oxygen adsorbed on +1.5%-strained Ni(111) with a subsurface Co layer
functional: the mean of r2SCAN and BEEF-vdW
adsorption energy ΔE_O at θ = 1/4 ML: -2.21 eV
differential O chemisorption energy (1/4 → 1/2 ML): -1.34 eV
differential O adsorption energy from 1/2 to 1 ML: 0.09 eV
work-function change Δφ at 1/4 monolayer: 0.97 eV
surface-normal vibrational wavenumber of O at 1/4 ML: 480 cm-1
energy cost of switching the first and second atomic layers with O on the surface: -0.056 eV per atom

Σ13(134) molybdenum grain boundary containing a monovacancy at the compressed site, C substituted at the spacious site and one O atom in interstitial void 3
functional: PET-MAD (a learned potential, relaxed ang: 6.5)
segregation energy normalised per defect: -1.04 eV
γGB: 1.43 J/m2
grain boundary excess volume: 1.42 angstrom

boron dopant at void site 1, surrounded by 2 Ti and 4 Si atoms, in an amorphous Ti0.50Si0.50 contact layer on silicon (wide sample 8)
functional: a tunnelling model on HSE06 with spin–orbit coupling
log10(ρc [Ω·cm²]): -8.60

Σ13(320) Mo GB (variant 2) with C_i in cavity 2
functional: DFT-r2SCAN
segregation energy normalised per defect: -2.61 eV
grain boundary excess volume: 0.352 angstrom

a Σ13(134) grain boundary in Mo with O in hole 1
functional: HSE06 (VASP, on a learned potential's structure, coarse mesh)
segregation energy normalised per defect: -2.68 eV

As-doped a-Ti0.33(Si,Ge)0.67/Si0.5Ge0.5 contact (sample 3, dopant on Ge site 3 in plane 2, with 1 Ge and 3 Si neighbors)
functional: r2SCAN (VASP, relaxed, k points: 4)
segregation energy E_seg from the bulk: -0.72 eV
change in electron Schottky barrier height: -0.562 eV
ΔV (doped − undoped): -1.42 Å^3

substitutional Al on Si site 3 of plane 4, with 4 Si nearest neighbors, in wide sample 3 of an amorphous Ti0.50Si0.50 contact to Si
functional: r2SCAN (VASP, relaxed, k points: 3)
segregation energy E_seg from the bulk: -0.9 eV
change in electron Schottky barrier height: 0.259 eV
ΔV (doped − undoped): 1.16 Å^3

Cu Σ3(112) GB + V_Cu (loose site)
functional: r2SCAN (our DFT code, on a learned potential's structure)
RA: 0.126 fΩ m²

P for Ge in the film (site 4, with 4 Ti, 1 Ge and 2 Si as neighbours) at a contact of amorphous Ti0.62(Si,Ge)0.38 on Si0.5Ge0.5, sample 1
functional: HSE06 with spin–orbit coupling
segregation energy E_seg from the bulk: -1.48 eV
change in electron Schottky barrier height: 0.014 eV

chemisorbed O on 1 ML of Pt on Cu-covered Pd(111)
functional: RPA (VASP, free layers: 2, k points: 12, layers: 4)
adsorption energy ΔE_O at θ = 1/4 ML: -0.75 eV
differential O chemisorption energy (1/4 → 1/2 ML): -0.15 eV

oxygen on a monolayer of Rh on Pt(111) at -1.3% strain
functional: BEEF-vdW (VASP, free layers: 2, k points: 12, layers: 4)
adsorption energy ΔE_O at θ = 1/4 ML: -2.29 eV
work-function change Δφ at 1/4 monolayer: 0.45 eV

oxygen on Re(0001) at +3% strain
functional: RPA (VASP, free layers: 2, layers: 4)
adsorption energy ΔE_O at θ = 1/4 ML: -3.85 eV

Σ11(113) boundary in Cu with one O interstitial (site 1) per 2-fold supercell
functional: DFT-r2SCAN
grain boundary excess volume: 0.426 angstrom
RA: 0.693 fΩ m²

Ge migration along the O-Si⁴⁺-O path at the Si(110)/SiO2 interface (model D, around site 20, Si-O-Si angles 140° and 144°)
functional: HSE06 (VASP, on relaxed structures, arrangements: 6, force limit: 0.02)
E_f (relative to the atom in c-Si): 4.63 eV

O2 interacting with the Ru(0001) slab carrying 3/4 ML of chemisorbed oxygen
functional: r2SCAN (VASP, free layers: 2, k points: 12, layers: 4)
barrier to O2 dissociation: 0.32 eV
energy change on dissociative chemisorption of O2: -3.05 eV
WF before O2 adsorption: 6.42 eV

B hopping along Si²⁺-O-Si³⁺ at a Si(110)/SiO2 interface, model E (across 18: Si-O-Si 137°) with charge +1
functional: HSE06 (CP2K, on relaxed structures, mesh: 1, test path: True)
Em: 1.02 eV